Calculated properties

[rev-vdW-DF2] pristine (0001) facet of Re, ordered monolayer of the carboxylic acid C9H18O2 (R-COOH → RCOO* + ½ H2, R = octyl) (remark: not checked against measurements; a small difference, which magnifies errors): reaction energy per added molecule (on going from 3.81 to 4.36 per nm², negative if favourable) = -2.2 eV, reaction energy per added molecule (on going from 4.36 to 5.08 per nm², negative if favourable) = -1.9 eV
[LDA on r2SCAN+rVV10 geometries] freestanding (101)-oriented tetragonal Hf0.5Zr0.5O2 (P42/nmc) thin film with a thickness of 6 cation layers, indexed on a 3.6 × 3.6 × 5.2 Å cell, Hf and Zr in alternate planes, with 2 H2O taken up on each face, doped with 2 N for O and 1 O vacancy per 45 Å² cell, dopants in the second cation layer at the face with the higher vacuum level before doping (remark: not checked against measurements; includes a lasting rearrangement of the host): solution energy (taking up NH3 and giving off H2O) = 2.610 eV per N
[DFT-PBEsol] hexagonal InN [#186], B4 structure: lattice constant a = 3.536 Å, lattice constant c = 5.711 Å
[r2SCAN+rVV10 on rescaled rev-vdW-DF2 geometries] substitutional Sc at the Co site 0.1 Å below the Co/Si-terminated CoSi(100) surface, Sc moves off-site on relaxation (remark: the same calculation in rev-vdW-DF2 missed its lab check on pure metals; the slab may have a lower magnetic state): segregation energy (from the like site 4.3 Å deep, negative if this site is favored) = -2.93 eV